{"formula": "ScTaH2", "sg": "No. 47", "case": "+1.5% (001) biaxial strain, out-of-plane dimension fixed", "xc": "PET-OMat-S (machine-learned potential)", "strain energy [meV/atom]": 3.952, "avg. in-plane stress (+ = tension) [GPa]": 3.558}
{"formula": "MnCo4Ni3", "sg": "No. 115", "case": "biaxially strained by +1.5% in the (100) plane", "xc": "PET-OMat-S (machine-learned potential)", "strain energy [meV/atom]": 3.190, "avg. in-plane stress (+ = tension) [GPa]": 2.956}
{"formula": "rhombohedral LaAlO3", "sg": "No. 167", "case": "under uniaxial strain of +0.8% in the [1-100] direction", "xc": "MACE-MPA-0 (machine-learned potential)", "strain energy [meV/atom]": 0.598, "uniaxial stress (tension positive) [GPa]": 2.175}
{"formula": "Ge2As2Te5", "sg": "P-3m1", "case": "-2% biaxial strain in the (0001) plane", "xc": "DFT-LDA", "strain energy [meV/atom]": 6.775, "avg. in-plane stress (+ = tension) [GPa]": -2.096}
{"formula": "Sr2HfTiO6", "sg": "P4/mmm", "case": "-1% uniaxial strain along [100]", "xc": "DFT (PBEsol)", "strain energy [meV/atom]": 1.128, "uniaxial stress (tension positive) [GPa]": -2.661}
{"formula": "In6TeS5", "case": "nanosheet, +0.75% uniaxial strain along the shortest lattice vector", "xc": "SevenNet-0 (machine-learned potential)", "strain energy [meV/atom]": 0.176, "in-plane uniaxial stress (+ tensile, − compressive) [N/m]": 0.240}
{"formula": "α-CsSnI3", "case": "under uniaxial strain of -1% in the [001] direction", "xc": "SevenNet-l3i5 (machine-learned potential)", "strain energy [meV/atom]": 0.492, "uniaxial stress (tension positive) [GPa]": -0.320}
{"formula": "Si2GeO6", "sg": "No. 21", "case": "biaxially strained by -2% in the (010) plane", "xc": "PET-MAD-S 1.6 (machine-learned potential)", "strain energy [meV/atom]": 6.313, "avg. in-plane stress (+ = tension) [GPa]": -3.555}
{"formula": "Hf2ZrNb2N5", "sg": "No. 160", "case": "under uniaxial strain of +3.6% in the [11-20] direction", "xc": "PET-OMAD-S (machine-learned potential)", "strain energy [meV/atom]": 12.21, "uniaxial stress (tension positive) [GPa]": 9.155}
{"formula": "Sc4InN5", "sg": "No. 71", "case": "under uniaxial strain of -1.2% in the [001] direction", "xc": "PET-MAD-S 1.6 (machine-learned potential)", "strain energy [meV/atom]": 1.812, "uniaxial stress (tension positive) [GPa]": -4.293}
{"formula": "FeCoPtNi", "sg": "No. 47", "case": "biaxially strained by -0.8% in the (001) plane", "xc": "EAM (force field)", "strain energy [meV/atom]": 0.615, "avg. in-plane stress (+ = tension) [GPa]": -1.085}
{"formula": "ThSi", "sg": "P63/mmc", "case": "-1.5% uniaxial strain along [0001]", "xc": "PET-OMat-S (machine-learned potential)", "strain energy [meV/atom]": 4.365, "uniaxial stress (tension positive) [GPa]": -2.952}
{"formula": "Ca2TiSiO6", "sg": "Fm-3m", "case": "+2.4% uniaxial strain along [001], other dimensions held", "xc": "PET-OMat-S (machine-learned potential)", "strain energy [meV/atom]": 5.779, "uniaxial stress (tension positive) [GPa]": 7.034}
{"formula": "high quartz (SiO2)", "case": "biaxially strained by +1.6% in the (10-10) plane", "xc": "MACE-MPA-0 (machine-learned potential)", "strain energy [meV/atom]": 4.791, "avg. in-plane stress (+ = tension) [GPa]": 3.419}
{"formula": "InAlAsSb", "sg": "No. 25", "case": "biaxially strained by +0.5% in the (001) plane", "xc": "DFT (PBEsol)", "strain energy [meV/atom]": 0.337, "avg. in-plane stress (+ = tension) [GPa]": 0.370}
{"formula": "ZrGeSi2O8", "sg": "No. 12", "case": "biaxially strained by +0.8% in the (001) plane", "xc": "PET-OMAD-S (machine-learned potential)", "strain energy [meV/atom]": 1.458, "avg. in-plane stress (+ = tension) [GPa]": 3.108}
{"formula": "galena (PbS)", "case": "under uniaxial strain of +2% in the [110] direction", "xc": "DFT (PBEsol)", "strain energy [meV/atom]": 1.943, "uniaxial stress (tension positive) [GPa]": 1.257}
{"formula": "MnWCoNi", "sg": "No. 69", "case": "biaxially strained by -1.5% in the (001) plane", "xc": "vdW-DF-cx", "remark": "doubtful: it includes the strain energy of another functional's geometry", "strain energy [meV/atom]": 26.54}
{"formula": "GaAlN2", "sg": "No. 123", "case": "biaxially strained by +0.8% in the (001) plane", "xc": "SCAN", "strain energy [meV/atom]": 1.542, "avg. in-plane stress (+ = tension) [GPa]": 3.714}
{"formula": "TaNb3V2N6", "sg": "No. 156", "case": "biaxially strained by +1.5% in the (0001) plane", "xc": "MACE-MPA-0 (machine-learned potential)", "strain energy [meV/atom]": 9.093, "avg. in-plane stress (+ = tension) [GPa]": 9.283}
{"formula": "InN", "case": "biaxially strained by +1.5% in the (0001) plane", "xc": "DFT (PBEsol)", "strain energy [meV/atom]": 5.053, "avg. in-plane stress (+ = tension) [GPa]": 3.572}
{"formula": "Nb2CuAl", "sg": "No. 47", "case": "+1% (001) biaxial strain, out-of-plane dimension fixed", "xc": "PET-OMat-S (machine-learned potential)", "strain energy [meV/atom]": 3.348, "avg. in-plane stress (+ = tension) [GPa]": 3.157}
{"formula": "CuAu-I ordered InGaAs2", "sg": "P-4m2", "case": "-1.5% biaxial strain in the (001) plane", "xc": "r2SCAN meta-GGA", "strain energy [meV/atom]": 3.647, "avg. in-plane stress (+ = tension) [GPa]": -1.508}
{"formula": "CdZnTe2", "sg": "R3m", "case": "+3.6% shear strain between [1-100] and [0001]", "xc": "bond-order (force field)", "strain energy [meV/atom]": 2.568, "shear stress τ [GPa]": 0.738}